Simulation summary

With DFT (r2SCAN), we obtain for a neutral zirconium-site vacancy (VZr) in Hf3Zr3NbN8 [R-3m] (30 atoms per supercell) an average outward relaxation of the first-neighbor shell around the defect of 0.112 Å and a max. displacement of host atoms of 0.176 Å.

With hybrid DFT (HSE06), we obtain for a neutral Ti vacancy in Sr3ScTi2O9 [P-3m1] (30-atom cell, from the pure elements) (remark: doubtful: it includes the strain energy of another functional's geometry) an E_f of 20.3 eV.

With MACE-MPA-0 (machine-learned potential), we obtain for Fe6Pd3PtNi4 [P1] a formation enthalpy of 0.0 eV per atom.

Calculations on a neutral tellurium-on-germanium antisite defect (TeGe) in Y3GeTe2 [P-3m1] (pure-element reservoirs, 24-atom supercell) with r2SCAN+SOC yield an E_f of -0.7 eV.

With DFT (PBEsol), we obtain for Ba2Pt6SiAs [R-3m] a mean atomic volume of 21 Å³ per atom.

With hybrid DFT (HSE06), we obtain for the neutral carbon interstitial (C_i) in LaPdGa5 [P4/mmm] (28 atoms per supercell) an electronic density of states near the Fermi level (within about 0.4 eV) of 0.288 states/eV per atom.

Calculations on an indium atom occupying a silicon lattice site (InSi) in CaMoSiO5 [C2/c] (on 1 of 4 sublattice sites) with r2SCAN+D3(BJ)-ATM (remark: doubtful: it includes the strain energy of another functional's geometry) yield an energy of substitution of 4.8 eV.

Calculations on the (0001) surface of VPt3 [P63/mmc] (4.5 Å film) with PBEsol+DMFT yield a largest persistent d-electron local moment in the paramagnet of 0.699 μ_B, a largest instantaneous d-shell magnetic moment of 2.047 μ_B and a m*/m_band of 1.388.

Calculations on the (11-20) face of NiCu2Al [R3m] (3.9 Å thin film) with EAM (force field) yield a surface energy per unit area of 1.7 J m-2.

Calculations on Cs4Au4I3Br9 [Amm2] with PET-MAD-S 1.6 (machine-learned potential) yield a G_H of 5.31 GPa, a Young's modulus E in the Hill approximation of 14.24 GPa, a maximum zone-centre phonon frequency ω_max of the modelled cell of 237.0 cm-1, a mixing enthalpy with respect to I4/mmm CsAuBr3 and I4/mmm CsAuI3 of -1.627 meV per atom, a Poisson's ratio (Voigt–Reuss–Hill average) of 0.342 and a polycrystalline longitudinal elastic wave velocity v_l of 2.006 km/s.

Calculations on Be substituting for Sn in rutile SnO2 [P42/mnm] (1 in 16) with DFT (PBEsol) yield an energy of substitution of 3.9 eV.

Calculations on SnCSi6 [I212121] with DFT (r2SCAN) (remark: doubtful: the gap is so narrow that the bands may be crossed or inverted) yield a computed energy band gap of 0.1 eV.

With hybrid DFT (HSE06), we obtain for BaInGe [P3m1] an electronic density of states near the Fermi level (within about 0.2 eV) of 0.350 states/eV per atom and a mean Fermi speed of 6.891 10⁵ m/s.

With SCAN+rVV10, we obtain for a neutral gallium-site vacancy (VGa) in LaPdGaN [P4/nmm] (32 atoms per supercell) an electronic density of states near the Fermi level (within about 0.4 eV) of 0.297 states/eV per atom.

Calculations on the (110) face of VIr3In2 [P4/mmm] (6.2 Å thin film) with DFT-LDA yield an electronic density of states near the Fermi level (within about 0.2 eV) of 0.995 states/eV per atom.

Calculations on Sc5ZrRu6 [Immm] with DFT (r2SCAN) yield a formation enthalpy of -0.6 eV per atom.

With HSE12, we obtain for Bi4SeTe5 [C2/m] (remark: doubtful: so small a gap may close between the k-points) a computed energy band gap of 0.1 eV.

Calculations on a sheet of PdP2S6 [C2] (1 layer) with HSE06+D3 yield a computed energy band gap of 1.6 eV.

Calculations on LaPtBN [P4/nmm] with rMS-RPBEl (remark: doubtful: it includes the strain energy of another functional's geometry) yield a formation enthalpy of -1.1 eV per atom.

With DFT (PBEsol), we obtain for a neutral lanthanum-site vacancy (VLa) in La2MoO6 [P2_1/c] (pure-element reservoirs, 36-atom supercell) an E_f of 12.2 eV.

With DFT (r2SCAN), we obtain for an aluminum atom occupying a magnesium lattice site (AlMg) (6-fold site) in Mg3Nb6O11 [P-3m1] (on 1 of 6 sublattice sites) an energy of substitution of 0.5 eV.

Calculations on the (11-20) surface of In2Ga2P3As [P3m1] (6.0 Å film) with DFT (r2SCAN) yield a surface energy per unit area of 0.6 J m-2.

Calculations on the (100) surface of Si2GeSn [Ama2] (6.0 Å film, hydrogen-capped) with rev-vdW-DF2 yield an electron affinity of 3.6 eV.

Calculations on Pd3Ni3Ag2Sn4 [P2/m] with DFT (PBEsol) yield an electronic density of states near the Fermi level (within about 0.4 eV) of 0.382 states/eV per atom.